crystal & symmetry & system & method & remark & result \\
\hline
wurtzite CdS & P63mc & interstitial Pd & r2SCAN+rVV10 with HSE06 band edges & a lower state may be missing; a further charge may be stable & q$_{min}$ (lowest stable charge state) 0.00 e \\
4H-SiC & - & As dopant on a Si site paired with a N dopant on a C site, lowest-energy configuration for each charge state & r2SCAN & the pair may not be bound; not checked against measurements & algebraically smallest eigenvalue of P$_{ij}$, the elastic dipole tensor, in the +2 charge state with E$_{F}$ at the valence-band edge (positive if the crystal expands) -5.9 eV; second-largest principal value of the elastic dipole tensor P$_{ij}$ at q = +2 with the Fermi level at the valence band edge (positive sign for expansion) 2.9 eV; P$_{max}$(q = +2, E$_{F}$ = E$_{VBM}$), largest eigenvalue of the elastic dipole tensor (positive = expansion) 3.6 eV \\
pristine Si$_{0.5}$Ge$_{0.5}$(100) with buckled dimers in a p(2×2) arrangement & - & O atom (bonded to Mo, and to Si of the surface) of intact adsorbed MoO2Cl2, surface concentration Γ = 0.82 nm⁻² & HSE06 ΔSCF on r2SCAN+rVV10 geometries & not checked against measurements; one random arrangement of the alloy; at best metastable, as a reacted form is lower; less sure, as electrons probably drifted into a level that the hole pulls down & O 1s core-electron binding energy shift (ΔCEBE) relative to O bound to Mo in an isolated MoO$_{2}$Cl$_{2}$ molecule -2.43 eV \\
HfZrO4 & Pc & La on Hf's site next to Y on Zr's site, polar orthorhombic phase, Hf and Zr in alternate (001) planes, charge -1, spin 1/2, about C1 symmetry, nucleus: Y with 7 O at 2.16 to 2.37 Å, part of the defect, 6.97 Å from the atom with the most spin & r2SCAN on HSE06 geometries & this charge is never the stable one; the defect's images may have set the spin's place; the isotropic part lacks core polarization & ⁸⁹Y isotropic hyperfine coupling constant 0.17 MHz; anisotropic ⁸⁹Y hyperfine parameter b (A∥ = a + 2b) -0.02 MHz \\
reaction NiCp(NO)* → Ni(cyclo[CCHCHCHCH])(NO)* + H* on Ni/Si-terminated NiSi(111) precovered with 5.2 CH3 per nm² & - & surface cell area 1.16 nm² & harmonic transition-state theory on optB88-vdW//rev-vdW-DF2 & the same calculation in rev-vdW-DF2 missed its lab check on clean surfaces' barriers; the layer rearranges into a higher form than its reference, and a lower one may exist; an adsorbed state may be short-lived; the barrier may be too high, as the path starts above the reactants' lowest state; may be too fast, as any rise to the separated fragments isn't counted & log10 of the forward rate constant in s⁻¹ at 200 °C -5.8; log10 of the forward rate constant in s⁻¹ at 300 °C -2.6; log10 of the forward rate constant in s⁻¹ at 400 °C -0.3 \\
gaseous SnMe3Et & - & name: ethyltrimethyltin & binary-encounter-Bethe (BEB) theory on G0W0 levels//ωB97X-D3(BJ) & not checked against measurements & peak position of the electron-impact ionization cross section 67 eV \\
(2×1)-reconstructed Si(100) surface with each dimer atom capped by one F & - & F atom (bonded to Si of the surface; one of 3 alike) of reacted NF3 (split into N (on Si) and 3 × F (on Si)), surface concentration Γ = 0.85 nm⁻² & PBEsol ΔSCF on r2SCAN+rVV10 geometries & other products may be lower & F 1s binding energy (referenced to the vacuum level of the adsorbate-free surface, calibrated to one measured line) 692.97 eV \\
Ga-Zn-O in the amorphous phase (Ga:Zn at. ratio 5:1) & - & Ga atom (bonded to 4 O; 2.84 Å from the defect) at an O vacancy holding one H (charge +1; as H on metal; the missing O was bonded to 2 Ga and 1 Zn; nearest metals Ga at 1.7 Å, Zn at 2.0 Å, Ga at 2.5 Å, Ga at 2.8 Å and Ga at 3.2 Å) & r2SCAN & not checked against measurements; a learned potential made the glass; without the cell's charged background, about 0.2 eV higher per unit of positive charge; with the core hole its sign may differ & ΔE$_{B}$(Ga 1s, initial state) with respect to the pristine-film Ga average 0.01 eV; Ga 1s binding energy shift in the initial-state approximation, relative to the same atom without the defect 0.14 eV \\
amorphous In-Zn oxide (In:Zn = 1:5) & - & O atom (bonded to 4 Zn; 2.69 Å from the defect) at two interstitial H from a split H2 (charge 0; as one H on metal and a hydroxyl; the metals nearest to either H are Zn at 1.7 Å, Zn at 1.7 Å, Zn at 2.3 Å, Zn at 2.4 Å and Zn at 2.6 Å) & HSE06 on r2SCAN geometries & such values missed their lab check; a learned potential made the glass & oxygen-17 quadrupolar coupling C_Q 2.64 MHz \\
amorphous indium gallium zinc oxide with an atomic ratio of In:Ga:Zn = 3:1:1 & - & O atom (bonded to 1 In, 1 Ga and 1 Zn at 1.89 to 2.09 Å), undefected host, quenched structure no. 6 & r2SCAN & such values missed their lab check; a learned potential made the glass & oxygen-17 quadrupolar coupling C_Q 4.81 MHz; EFG asymmetry parameter η 0.46 \\
V at a Σ = 11 (332)[1$\bar{1}$0] symmetric tilt GB in body-centred cubic Mo & - & solute swapped for a Mo atom 0.7 Å from the plane of the boundary, one per 0.93 nm² of boundary area & r2SCAN & this method missed its lab check & solute segregation energy, referenced to a substitutional site in bulk Mo (negative values favour segregation) 0.13 eV \\
cubic Y2O3 & Ia-3 & Zr on Y's site next to interstitial O, charge -1, C1 symmetry, local vibrational mode: the 3rd highest of 3, mostly of atoms other than the defect's O & PBEsol at r2SCAN's lattice & its lab check passed, but had no case like this; may lie within the host's longitudinal optical band & harmonic frequency ω 604 1/cm \\
aminated (001) surface of monoclinic HfO$_{2}$ with 3.8 bridging NH$_{2}$ and 3.8 bridging OH groups per nm² & - & surface Hf atom (bonded to 5 O and N, and to O of the adsorbate; 1.2 Å below the adsorbate-free surface's top heavy atom) beside intact adsorbed H2O, surface concentration Γ = 0.95 nm⁻² & r2SCAN+rVV10 & the surface is metastable, as it has a lower form; at best metastable, as a reacted form is lower & min. Hf-O bond distance 1.99 angstrom; d$_{max}$(Hf–O) 2.23 angstrom; Hf–N bond length 2.21 angstrom; hafnium–oxygen bond distance to the adsorbate 2.41 angstrom \\
wurtzite-phase Ga$_{0.67}$Sc$_{0.33}$N (0001) layer between two grounded Al-terminated RhAl (001) contacts & - & 8 cation layers, cation-ordered alloy with the minority species in zigzag chains, CsCl-structured RhAl strained into lattice match with the film, sharp-interface monodomain model & r2SCAN+rVV10 & not checked against measurements & lower principal misfit strain in the electrode fitted to the film (+ tensile, − compressive) -3.8 %; maximum in-plane principal strain applied to the electrode to match the film (positive for tension) 0.0 % \\
(2×1)-reconstructed Ge(100) surface with each dimer atom capped by one Cl & - & C atom (in C8H24HfN4; bonded to 3 H and N; C-N 1.48 Å; one of 2 alike) of reacted Hf(NMe2)4 (turned into C8H24ClHfN4 (with Cl from the slab, on Ge)), surface concentration Γ = 0.78 nm⁻² & r2SCAN ΔSCF on r2SCAN+rVV10 geometries & not checked against measurements; other products may be lower & carbon 1s core-electron binding-energy shift relative to C bonded to 3 H and N in gaseous Hf(NMe2)4, averaged over 8 such atoms -0.30 eV; initial-state contribution to the C 1s core-level binding-energy shift relative to C bonded to 3 H and N in gaseous Hf(NMe2)4, averaged over 8 such atoms 1.56 eV; final-state part of the C 1s binding-energy shift vs. the mean of 8 C atoms bonded to 3 H and N in gas-phase Hf(NMe2)4 -1.86 eV \\
In-Ga-O in the amorphous phase (In:Ga at. ratio 1:5) & - & O atom (bonded to 3 Ga; 2.83 Å from the defect) at an O vacancy holding two H (charge +2; as one H on metal and a hydroxyl; the missing O was bonded to 3 Ga; nearest metals Ga at 1.9 Å, Ga at 1.9 Å, Ga at 3.1 Å, Ga at 3.8 Å and Ga at 3.9 Å) & r2SCAN & not checked against measurements; a learned potential made the glass; without the cell's charged background, about 0.2 eV higher per unit of positive charge; with the core hole its sign may differ & ΔE$_{B}$(O 1s, initial state) with respect to the pristine-film O average 0.00 eV; O 1s binding energy shift in the initial-state approximation, relative to the same atom without the defect 0.13 eV \\